Ti2MgC (space group R3m, #160) / r2SCAN / bulk modulus K: 102 GPa
chalcopyrite zinc silicon arsenide, -2.4% (110) biaxial strain / evGW0@r2SCAN / calculated minimum direct band gap: 1.463 eV [lab value: unstrained ZnSiAs2 (chalcopyrite, I-42d): smallest direct gap = 2.13 eV (298 K)]
Ni3Ir3Mo4 (space group P3m1, #156) / r2SCAN (remark: doubtful) / volume per atom: 14.0 Å³/atom
LiYBaSe3 (space group P21/m, #11) / PBEsol (remark: doubtful) / m_h* (harmonic average over directions): 0.799 mₑ
LiSiNO (space group Pmmn, #59) / PBE0-1/3 / calculated minimum direct band gap: 7.123 eV
GeMg4O5 (space group I4/mmm, #139) / MACE-MPA-0 (machine-learned potential) / lowest ω_opt(Γ) (< 0 if imaginary): -226.9 cm-1
Sc4SiGeO10 (space group I-4m2, #119), +1.5% shear deformation between [110] and [001] / HSE06 / avg. NN distance r_NN: 1.843 Å / minimum first-shell distance around Si: 1.641 Å / largest Si–ligand distance in the first coordination shell: 1.644 Å
Ni2PtCo6 (space group P-3m1, #164) / MN15-L / density of states within about 0.2 eV of the Fermi energy: 0.854 states/eV per atom / spin polarization ratio near the Fermi energy: -72.70 % / maximum atom-resolved spin moment: 2.018 μ_B
Ba5Bi2O2 (space group P4/mmm) / MS-B86bl / effective mass of electrons: 0.18 mₑ
PbAu2GeO4 (space group I222) / LDA (remark: doubtful: it includes the strain energy of another functional's geometry) / formation energy per atom: -0.86 eV atom⁻¹
Ga5InAsSb5 (space group P3m1, #156), uniaxially strained by +1.2% along [0001] / PBEsol0 / calculated VBM–CBM gap: 1.08 eV
Na2H2Te (space group C2/c) / PBEsol (remark: doubtful) / m_h* (harmonic average over directions): 1.338 mₑ
BiInRbH (space group P3m1, #156) / r2SCAN (remark: doubtful: it includes the strain energy of another functional's geometry) / formation energy per atom: -0.34 eV atom⁻¹
Ru3NbTa (space group Cmcm, #63) / BEEF-vdW (remark: doubtful: it includes the strain energy of another functional's geometry) / formation energy per atom: -0.20 eV atom⁻¹
Pt3Fe5 (space group I-4m2, #119), 6 GPa / MS1 / net magnetization: 1.93 Bohr magnetons per atom
GeInSbTe4 (space group Cm, #8) / r2SCAN+rVV10 / average of the 6 shortest interatomic distances from the In site: 3.030 Å